First-principles data

* uncovered (110) face of tantalum, surface Ta atom (bonded to 10 Ta, and to 2 Cl of the adsorbate; 0.1 Å above the adsorbate-free surface's top heavy atom; one of 2 alike) beside reacted MoCl5 (split into Mo (on Ta) and 5 × Cl (on Ta)), coverage 0.81 per nm²: r2SCAN on r2SCAN+rVV10 geometries (remark: other products may be lower) ground-state q_Bader(Ta) 0.20 e, q_Bader(Ta) with the core hole (hole charge included) -0.47 e